First-principles data

compound	symmetry	theory	D(E_F) with spin-orbit interaction [per eV per atom]
Nb2YbBa3O9	P-3m1	DFT-r2SCAN	0.44